Computed values

Task: estimate the r2SCAN+SOC result for a neutral Zr antisite on the Ta site in Zr₂TaRh (P4/mmm) (32-atom cell, from the pure elements) (remark: doubtful: it includes the strain energy of another functional's geometry).
Answer: formation energy 0.0 eV

Task: estimate the MS1 result for CrIr2Rh (I-4m2).
Answer: density of states within about 0.4 eV of the Fermi level 0.805 states/eV per atom, spin polarisation near the Fermi level 19.34 % and largest spin moment on one atom 1.861 μB

Task: estimate the PET-OMat-S (machine-learned potential) result for ZnIn2Se3S (Cm).
Answer: bulk modulus 36 GPa

Task: estimate the r2SCAN result for Ge on the As site in CdSnPAs (I2₁2₁2₁) (1 in 10).
Answer: lattice constant a 5.998 Å, lattice constant b 6.057 Å, lattice constant c 11.83 Å, mean distance from the doped site to its 4 nearest neighbours 2.604 Å and change in volume per atom -0.005 %

Task: estimate the HSE06 result for the FeNi₅(010) surface (Cmmm) (5.2 Å film).
Answer: theoretical band gap 0.0 eV

Task: estimate the TASK result for Cu₄Sn₃SiP₈ (C2).
Answer: density of states within about 0.4 eV of the Fermi level 0.429 states/eV per atom

Q: What does PET-OMat-S (machine-learned potential) give for the Rh₃Cu₇(100) surface (C2/m) (12.9 Å film)?
A: The surface energy is 2.1 J/m2.

Task: estimate the HSE06 result for the Nb₄W₅(100) surface (I4/mmm) (9.6 Å film).
Answer: theoretical band gap 0.0 eV

Task: estimate the r2SCAN result for Pd on the In site in NaCl-type InP (1 in 16).
Answer: substitution energy -0.1 eV

Task: estimate the r2SCAN result for Cr on the Fe site (site 1 of 4) in ScTi₃Fe₈ (R3m) (1 in 24) (remark: doubtful).
Answer: lattice constant a 4.876 Å, lattice constant c 23.83 Å, mean distance from the doped site to its 6 nearest neighbours 2.449 Å and change in volume per atom 0.139 %

Q: What does r2SCAN give for Nb₈As₃P₅ (Pmm2)?
A: The density of states within about 0.4 eV of the Fermi level is 0.252 states/eV per atom.

Q: What does AM05 give for As on the P site in Nb₄CoP (P4/mcc) (1 in 4)?
A: The density of states within about 0.4 eV of the Fermi level is 0.881 states/eV per atom.

Task: estimate the r2SCAN result for the Mn₂Fe₃Pd₃Ni₂(110) surface (P4mm) (3.8 Å film) (remark: not the ground state).
Answer: work function 4.5 eV

Task: estimate the PBEsol result for a film with its surfaces parallel to the (110) planes of Au₅CuBi₄ (about 12 Å thick, with As for the outermost Bi).
Answer: work function 4.7 eV

Q: What does HSE06 give for a film with its surfaces parallel to the (101) planes of Mg₂PdSn₂ (about 9 Å thick (on the ordered crystal's own axes))?
A: The density of states within about 0.2 eV of the Fermi level is 0.168 states/eV per atom.

Task: estimate the r2SCAN result for Sc on the Y site in YCuSi (P6₃/mmc) (1 in 8).
Answer: density of states within about 0.4 eV of the Fermi level 0.411 states/eV per atom

Q: What does TM give for the (100) surface of SrMg2In6 (Immm) (8.9 Å film)?
A: The work function is 3.8 eV.

Q: What does DSH give for As on the W site (5-fold site) in α-La₂W₂O₉ (1 in 4)?
A: The theoretical widest gap near the Fermi level is 4.148 eV, the theoretical gap between filled and empty levels is 4.148 eV, the net spin moment of the cell is 1 μB and the largest spin moment on one atom is 0.694 μB.

Q: What does r2SCAN give for Pb substituting for Sc (site 2 of 2) in YScO3 (R3) (1 in 8)?
A: The substitution energy is 7.4 eV.

Task: estimate the r2SCAN result for N on the C site (site 7 of 8) in TaSi₇C₈ (R3m) (12.5% N).
Answer: lattice constant a 3.082 Å, lattice constant c 64.68 Å and change in volume per atom 2.428 %

Task: estimate the rVV10 result for P substituting for Se (site 3 of 8) in Zr2SnPtSe8 (P3m1) (1 in 32).
Answer: density of states within about 0.4 eV of the Fermi level 0.181 states/eV per atom

Task: estimate the MACE-MPA-0 (machine-learned potential) result for Co on the Pd site (14-fold site) in MgYPd₅P₂ (P4/mmm) (1 in 20).
Answer: substitution energy 1.6 eV

Q: What does PBEsol give for Rh₃NiGa₂ (P3̄m1) (remark: without LO-TO splitting)?
A: The highest zone-center phonon is 247 cm-1.

Task: estimate the HSE06 result for a neutral La antisite on the Pd site (site 3 of 3) in La₂PtPd₅ (Pbam) (32-atom cell).
Answer: density of states within about 0.4 eV of the Fermi level 0.197 states/eV per atom

Q: What does r2SCAN give for the (001) surface of MgV2O6 (C2/c) (5.4 Å film)?
A: The theoretical smallest direct gap is 3.080 eV.

Task: estimate the DD-RSH-CAM+SOC result for Se on the S site (3-fold site) in LaCuS₂ (P2₁/c) (1 in 16).
Answer: theoretical widest gap near the Fermi level 2.365 eV and theoretical gap between filled and empty levels 2.365 eV

Task: estimate the HSE06 result for InAl₂As₃ (Cmc2₁).
Answer: theoretical band gap 2.0 eV

Task: estimate the r2SCAN result for the Fe₃Al₅(110) surface (P4/mmm) (4.1 Å film).
Answer: density of states within about 0.2 eV of the Fermi level 0.456 states/eV per atom, spin polarisation near the Fermi level -47.77 % and largest spin moment on one atom 2.506 μB

Task: estimate the r2SCAN result for Sn3TeSe3 (P21/m).
Answer: lattice constant a 8.952 Å, lattice constant b 4.060 Å, lattice constant c 11.68 Å, density 5.643 g/cm³, mean distance to the nearest neighbour 2.791 Å and β of the conventional cell 92.22 °

Task: estimate the PET-MAD-S 1.6+D3(BJ) (machine-learned potential) result for K₂SCl₆ (Fm3̄m).
Answer: volume 25 Å³/atom

Task: estimate the HSE06 result for the Sc₃Si(010) surface (Pnma) (12.6 Å film).
Answer: theoretical band gap 0.0 eV

Q: What does r2SCAN+rVV10 give for a neutral Al-on-Ti antisite (site 5 of 6) in Ti6Cu5Al (P4mm) (48-atom cell)?
A: The density of states within about 0.4 eV of the Fermi level is 0.521 states/eV per atom.